First-principles data

Crystal; System; Method; Remark; Result
gas-phase reaction Zr(N(CH3)2)4 → Zr(CH3NCH2)(N(CH3)2)2 + HN(CH3)2; -; rev-vdW-DF2//PBE0-D3(BJ); not checked against measurements; enthalpy change for the reaction at 298 K 224.0 kJ/mol
gas-phase reaction Co(CO)4 → Co(CO)3 + CO; -; PBE0-D3(BJ); the same calculation in ωB97M-V missed its lab check; "enthalpy change for the reaction at 298 K 124.0 kJ/mol; entropy change of the reaction at 298 K and 1 bar 149 J/(mol K)"
the gas-phase reaction Zr(OiPr)4 + H2O → Zr(OH)(OiPr)3 + iPrOH; -; ωB97M(2)//PBE0-D3(BJ); "not checked against measurements; a structure keeps a stray imaginary mode"; ΔH(298 K) of reaction 14.1 kJ/mol
gas-phase reaction Co(iPr-amd)3 + H2O → Co(OH)(iPr-amd)2 + HiPr-amd; iPr-amd: N,N'-diisopropylacetamidinato; r2SCAN-D4//PBE0-D3(BJ); "not checked against measurements; a ground state's spin is unsure"; ΔH(298 K) of reaction 43.1 kJ/mol